Calculated properties

HSE06 run on Ir3MgZr2 (No. 123), point defect Ru(Ir) (next to 6 Ir, 4 Mg and 4 Zr), 1 in every 12 substituted finished: energy of substitution = 0.21 eV